DFT results

Crystal  Case  Theory  Remark  Most stable defect charge state with the Fermi energy at the amorphous La2O3 valence-band edge [e]  Stable charge state at the CBM of amorphous La2O3 [e]
O vacancy in the vicinity of the a-SiO2/a-La2O3 interface  5.8 Å into the amorphous SiO2 from interface 2, at a site bonded to 2 Si  HISS  one site in one model; shallow levels aren't counted; includes a wider rearrangement of the stack  2  0.00
interstitial H near the a-La2O3/a-HfO2 interface  0.1 Å into the amorphous La2O3 from interface 1, bonded to 1 O at charge +1, bonded to 1 Hf + 2 La at charge -1  HSE06  one site in one model; shallow levels aren't counted  1  -1